DFT results

Calculations on Mo substituting for one Cu atom at a depth of 2.1 Å in Cu(111) with BEEF-vdW on rescaled rev-vdW-DF2 geometries (remark: the same calculation in rev-vdW-DF2 missed its lab check on pure metals) yield a formation energy of substitutional Mo on the Cu site (referenced to the elemental solids) of 1.96 eV and a segregation energy E_seg with respect to the same type of site at a depth of 4.1 Å (negative if this site is favoured) of 0.10 eV.
With BEEF-vdW on rescaled rev-vdW-DF2 geometries, we obtain for Mg substituting for one Mo atom at a depth of 1.4 Å in Mo(100) (remark: the same calculation in rev-vdW-DF2 missed its lab check on pure metals) a formation energy of substitutional Mg on the Mo site (referenced to the elemental solids) of 1.02 eV.
Calculations on substitutional Pt on the Si site 3.5 Å below the Ni-terminated δ-Ni2Si(100) surface (lattice parameters b < a < c) with rev-vdW-DF2 (remark: this method missed its lab check on pure metals; the clean slab may be magnetic) yield a formation energy of substitutional Pt on the Si site (referenced to the elemental solids) of 2.10 eV.
With r2SCAN+rVV10 on rescaled rev-vdW-DF2 geometries, we obtain for Pt in place of one Al atom 4.0 Å below the Al-terminated Al3Ti(110) surface (Pt relaxes off the site) (remark: the same calculation in rev-vdW-DF2 missed its lab check on pure metals) a formation energy of substitutional Pt on the Al site (referenced to the elemental solids) of -0.03 eV.
With rev-vdW-DF2, we obtain for Al substituting for one Rh atom in the first layer of the Rh(100) surface (remark: this method missed its lab check on pure metals) a formation energy of substitutional Al on the Rh site (referenced to the elemental solids) of -2.01 eV and a segregation energy E_seg with respect to the same type of site at a depth of 3.7 Å (negative if this site is favoured) of -0.36 eV.
With rev-vdW-DF2, we obtain for Ti in place of one Si atom in the top plane of the Si-terminated CoSi2(111) surface (Ti relaxes off the site) (remark: this method missed its lab check on pure metals; the thin clean slab is slightly more stable with its upper planes slid) a formation energy of substitutional Ti on the Si site (referenced to the elemental solids) of -0.09 eV and a segregation energy E_seg with respect to the same type of site at a depth of 6.1 Å (negative if this site is favoured) of 0.15 eV.
Calculations on C in place of one Ir atom 0.8 Å below the Si-terminated IrSi(011) surface (axes b < a < c, C relaxes off the site) with r2SCAN+rVV10 on rescaled rev-vdW-DF2 geometries (remark: the same calculation in rev-vdW-DF2 missed its lab check on pure metals) yield a C-on-Ir formation energy E_form (chemical potentials: gas-phase CH4 − 2 H2 for C, elemental solid for Ir) of 4.35 eV.
With rev-vdW-DF2, we obtain for F substituting for one Ir atom in the first layer of the Ir(100) surface (fluorine relaxes away from the ideal site) (remark: this method missed its lab check on pure metals; the real surface reconstructs, unlike this one) an incorporation energy of F in place of Ir (F supplied by gaseous HF minus ½ H2, displaced atom going to crystalline Ir) of 0.70 eV and a segregation energy E_seg with respect to the same type of site at a depth of 3.8 Å (negative if this site is favoured) of -3.69 eV.
With BEEF-vdW on rescaled rev-vdW-DF2 geometries, we obtain for substitutional B at a top-layer Si site of Ni/Si-terminated NiSi(111) (lattice parameters b < a < c) (remark: the same calculation in rev-vdW-DF2 missed its lab check on pure metals) a B-on-Si defect formation energy E_f (chemical potentials: gas-phase BH3 − 3/2 H2 for B, elemental solid for Si) of -0.09 eV and a segregation energy E_seg with respect to the same type of site at a depth of 4.9 Å (negative if this site is favoured) of -0.54 eV.
With rev-vdW-DF2, we obtain for Cl in place of one Mo atom 0.6 Å below the Si-terminated Mo3Si(110) surface (Cl relaxes off the site) (remark: this method missed its lab check on pure metals; metastable, as the impurity lies lower away from the site) an incorporation energy of Cl in place of Mo (Cl supplied by gaseous HCl minus ½ H2, displaced atom going to crystalline Mo) of 1.19 eV and a segregation energy E_seg with respect to the same type of site at a depth of 4.1 Å (negative if this site is favoured) of -2.90 eV.
With RPBE on rescaled rev-vdW-DF2 geometries, we obtain for Ni in place of one Al atom 5.5 Å below the Al-terminated γ-TiAl(110) surface (indices of the four-atom cell) (remark: the same calculation in rev-vdW-DF2 missed its lab check on pure metals) a substitutional incorporation energy of Ni from its ferromagnetic elemental solid, with the displaced Al placed in solid Al of 0.33 eV.
With RPBE on rescaled rev-vdW-DF2 geometries, we obtain for a single Sb_Si defect 0.4 Å beneath the Si-terminated ZrSi2(021) surface (axes c < a < b) (remark: the same calculation in rev-vdW-DF2 missed its lab check on pure metals) a Sb-on-Si defect formation energy E_f (chemical potentials: gas-phase SbH3 − 3/2 H2 for Sb, elemental solid for Si) of -1.90 eV and a segregation energy E_seg with respect to the same type of site at a depth of 5.3 Å (negative if this site is favoured) of -1.47 eV.
With RPBE on rescaled rev-vdW-DF2 geometries, we obtain for substitutional Zr at the Al site 2.2 Å below the Al/Ir-terminated IrAl(110) surface (remark: the same calculation in rev-vdW-DF2 missed its lab check on pure metals) a formation energy of substitutional Zr on the Al site (referenced to the elemental solids) of 0.30 eV and a segregation energy E_seg with respect to the same type of site at a depth of 4.4 Å (negative if this site is favoured) of -0.36 eV.
With RPBE on rescaled rev-vdW-DF2 geometries, we obtain for Br in place of one Al atom 5.8 Å below the Al-terminated RuAl(100) surface (remark: the same calculation in rev-vdW-DF2 missed its lab check on pure metals) an incorporation energy of Br in place of Al (Br supplied by gaseous HBr minus ½ H2, displaced atom going to crystalline Al) of 5.06 eV.
Calculations on Zn in place of one Ta atom 1.3 Å below the Al-terminated Al3Ta(110) surface (Zn relaxes off the site) with rev-vdW-DF2 (remark: this method missed its lab check on pure metals) yield a formation energy of substitutional Zn on the Ta site (referenced to the elemental solids) of 1.29 eV and a segregation energy E_seg with respect to the same type of site at a depth of 4.0 Å (negative if this site is favoured) of -0.49 eV.
With rev-vdW-DF2, we obtain for Mo in place of one Si atom 4.5 Å below the Si-terminated hexagonal MoSi2(10-11) surface (remark: this method missed its lab check on pure metals) a formation energy of substitutional Mo on the Si site (referenced to the elemental solids) of 2.26 eV.
Calculations on substitutional C at the Al site 4.2 Å below the Al/Ni-terminated NiAl(110) surface (carbon relaxes away from the ideal site) with rev-vdW-DF2 (remark: this method missed its lab check on pure metals; metastable, as a structure with a displaced host atom lies lower) yield a C-on-Al formation energy E_form (chemical potentials: gas-phase CH4 − 2 H2 for C, elemental solid for Al) of 5.24 eV.
Calculations on substitutional In at the Cu site 3.5 Å below the Al-terminated θ-CuAl2(001) surface with RPBE on rescaled rev-vdW-DF2 geometries (remark: the same calculation in rev-vdW-DF2 missed its lab check on pure metals) yield an In-on-Cu defect formation energy E_f (chemical potentials: gas-phase InH3 − 3/2 H2 for In, elemental solid for Cu) of 0.23 eV.
Calculations on Ti substituting for one Ru atom in the first layer of the Ru(0001) surface with RPBE on rescaled rev-vdW-DF2 geometries (remark: the same calculation in rev-vdW-DF2 missed its lab check on pure metals) yield a formation energy of substitutional Ti on the Ru site (referenced to the elemental solids) of -1.33 eV and a segregation energy E_seg with respect to the same type of site at a depth of 4.2 Å (negative if this site is favoured) of -0.40 eV.
With BEEF-vdW on rescaled rev-vdW-DF2 geometries, we obtain for Cu-substituted Al3Sc(111) (one Al replaced in the terminating Al/Sc plane) (remark: the same calculation in rev-vdW-DF2 missed its lab check on pure metals) a formation energy of substitutional Cu on the Al site (referenced to the elemental solids) of 0.50 eV and a segregation energy E_seg with respect to the same type of site at a depth of 4.9 Å (negative if this site is favoured) of 0.22 eV.
Calculations on In_Ru in RuSi(110) (CsCl type, Ru/Si termination, depth 0.2 Å) (indium relaxes away from the ideal site) with RPBE on rescaled rev-vdW-DF2 geometries (remark: the same calculation in rev-vdW-DF2 missed its lab check on pure metals) yield an In-on-Ru defect formation energy E_f (chemical potentials: gas-phase InH3 − 3/2 H2 for In, elemental solid for Ru) of -0.56 eV and a segregation energy E_seg with respect to the same type of site at a depth of 4.2 Å (negative if this site is favoured) of -3.28 eV.
With RPBE on rescaled rev-vdW-DF2 geometries, we obtain for Ga in place of one Nb atom 1.2 Å below the Si-terminated NbSi2(10-12) surface (remark: the same calculation in rev-vdW-DF2 missed its lab check on pure metals) a Ga-on-Nb defect formation energy E_f (chemical potentials: gas-phase GaH3 − 3/2 H2 for Ga, elemental solid for Nb) of 0.60 eV and a segregation energy E_seg with respect to the same type of site at a depth of 4.1 Å (negative if this site is favoured) of -2.04 eV.
With rev-vdW-DF2, we obtain for the Si-terminated (112) slab of tetragonal WSi2 with S substituted at one Si site 4.4 Å below the surface (remark: this method missed its lab check on pure metals) a substitution energy ΔE_sub (S reservoir: H2S gas minus H2, Si reservoir: solid Si) of 0.86 eV.
With RPBE on rescaled rev-vdW-DF2 geometries, we obtain for Ge_Ti in TiSi2(111) (C54 phase, Si-terminated, site depth 1.0 Å) (cell edges a₀ < b₀ < c₀, Ge sits off the site in the optimized structure) (remark: the same calculation in rev-vdW-DF2 missed its lab check on pure metals; the clean surface is partly reconstructed) a formation energy of substitutional Ge on the Ti site (referenced to the elemental solids) of 2.14 eV and a segregation energy E_seg with respect to the same type of site at a depth of 4.7 Å (negative if this site is favoured) of -2.06 eV.
Calculations on a single As_Si defect 3.0 Å beneath the Si-terminated NiSi2(111) surface with rev-vdW-DF2 (remark: this method missed its lab check on pure metals) yield an As-on-Si defect formation energy E_f (chemical potentials: gas-phase AsH3 − 3/2 H2 for As, elemental solid for Si) of 0.02 eV and a segregation energy E_seg with respect to the same type of site at a depth of 4.6 Å (negative if this site is favoured) of 0.03 eV.
With rev-vdW-DF2, we obtain for As substituting for one Ta atom at a depth of 3.3 Å in Si-terminated TaSi2(10-12) (remark: this method missed its lab check on pure metals; metastable, as a structure with a displaced host atom lies lower) an As-on-Ta defect formation energy E_f (chemical potentials: gas-phase AsH3 − 3/2 H2 for As, elemental solid for Ta) of 3.04 eV.
With BEEF-vdW on rescaled rev-vdW-DF2 geometries, we obtain for substitutional Ga at the Al site 4.1 Å below the Al/Co-terminated CoAl(110) surface (remark: the same calculation in rev-vdW-DF2 missed its lab check on pure metals) a Ga-on-Al defect formation energy E_f (chemical potentials: gas-phase GaH3 − 3/2 H2 for Ga, elemental solid for Al) of -0.66 eV.
Calculations on W substituting for one Nb atom at a depth of 2.2 Å in Nb(110) with RPBE on rescaled rev-vdW-DF2 geometries (remark: the same calculation in rev-vdW-DF2 missed its lab check on pure metals) yield a formation energy of substitutional W on the Nb site (referenced to the elemental solids) of -0.07 eV and a segregation energy E_seg with respect to the same type of site at a depth of 4.6 Å (negative if this site is favoured) of 0.03 eV.
Calculations on C in place of one Si atom 3.4 Å below the Si/Ti-terminated TiSi(210) surface (axes b < c < a) with RPBE on rescaled rev-vdW-DF2 geometries (remark: the same calculation in rev-vdW-DF2 missed its lab check on pure metals) yield a C-on-Si formation energy E_form (chemical potentials: gas-phase CH4 − 2 H2 for C, elemental solid for Si) of 3.14 eV and a segregation energy E_seg with respect to the same type of site at a depth of 5.0 Å (negative if this site is favoured) of -0.20 eV.
With BEEF-vdW on rescaled rev-vdW-DF2 geometries, we obtain for a single Cl_Si defect 1.9 Å beneath the Si-terminated PtSi(011) surface (lattice parameters b < a < c) (remark: the same calculation in rev-vdW-DF2 missed its lab check on pure metals; metastable, as a structure with a displaced host atom lies over 1 eV lower) an incorporation energy of Cl in place of Si (Cl supplied by gaseous HCl minus ½ H2, displaced atom going to crystalline Si) of 3.30 eV and a segregation energy E_seg with respect to the same type of site at a depth of 5.1 Å (negative if this site is favoured) of 0.31 eV.
Calculations on one Mg solute atom at a substitutional site 4.0 Å under the FM Co(0001) surface with rev-vdW-DF2 (remark: this method missed its lab check on pure metals) yield an E_sub (Mg from Mg(s), Co to FM Co(s)) of 0.73 eV.
With BEEF-vdW on rescaled rev-vdW-DF2 geometries, we obtain for Mo in place of one Ti atom 2.2 Å below the TiN(100) surface (remark: the same calculation in rev-vdW-DF2 missed its lab check on pure metals) a formation energy of substitutional Mo on the Ti site (referenced to the elemental solids) of 2.84 eV and a segregation energy E_seg with respect to the same type of site at a depth of 4.2 Å (negative if this site is favoured) of -0.28 eV.